With r2SCAN + SOC, we obtain for electron carriers in BiIn₃S₄ in Cc, monoclinic (remark: The undoped crystal's own electrons and holes change the coefficient by 10 μV/K or more up to 10¹⁸ per cm³ at 900 K, and the second set's often at heavier doping and lower temperature too. Those values hang on the gap, and on giving electrons and holes the same relaxation time. r2SCAN usually makes a gap too narrow. HSE06 gives these bands a gap of 1.05 eV) a Seebeck coefficient S at T = 600 K and doping concentration 1e+18 cm⁻³ of -429 μV/K, a Seebeck coefficient S at T = 600 K and doping concentration 1e+19 cm⁻³ of -237 μV/K and a Seebeck coefficient S at T = 600 K and doping concentration 1e+20 cm⁻³ of -88 μV/K.
With HSE06 hybrid DFT, we obtain for p-type transport in ErCl₃ in C2/m, monoclinic a Seebeck coefficient S at T = 600 K and doping concentration 1e+18 cm⁻³ of 708 μV/K, a Seebeck coefficient S at T = 600 K and doping concentration 1e+19 cm⁻³ of 510 μV/K, a Seebeck coefficient S at T = 600 K and doping concentration 1e+20 cm⁻³ of 314 μV/K and a Seebeck coefficient S at T = 600 K and doping concentration 1e+21 cm⁻³ of 137 μV/K.